Computed values

In–O bond cleavage in In(OH)F(H$_2$O)-OIn(OH)$_2$(H$_2$O) (a cluster model of In$_2$O$_3$) by H$_2$O$_2$ in aqueous solution with the reagent's O–O bond left intact, 3 additional explicit waters, etchant concentration 1 mol/L, via initial coordination of the entering group to the metal
functional: PBE0-D3(BJ)/SMD//B3LYP-D4
remark: this method missed its lab check; the change with temperature is unreliable; the metal has fewer neighbors than in many solids, so may react far more easily than its film; the metal may hold too few waters; ωB97M-V's barriers on metals are below measured ones; forms with a further bridge, which can be much lower, were left out
log10 of the Eyring rate per bond in s⁻¹ (80 °C, 1 mol/L of etchant): 7.1